First-principles data

Na2ZnNiF6 [P21/c]
functional: r²SCAN+U
enthalpy of formation: -2.69 eV per atom